First-principles data

| Compound | Symmetry | System | Theory | Result |
|---|---|---|---|---|
| Al2 C1 S1 | I-42d | - | r2SCAN | density 2.68 g/cm³; energy above competing phases -21 meV/atom; cohesive energy 5.16 eV/atom |
| Pm4HgSe3 | I4/mmm | - | r²SCAN+rVV10 | density 7.91 g/cm³; energy above competing phases 0 meV/atom; states at Fermi level 0.33 per eV per atom |
| Fe1 Ir3 Sm2 | R-3m | - | r2SCAN | density 14.37 g/cm³; energy above competing phases -38 meV/atom; states at Fermi level 0.50 per eV per atom |
| Sc5In | Cmmm | (010) surface | r2SCAN | surface energy 1.20 J/m2 |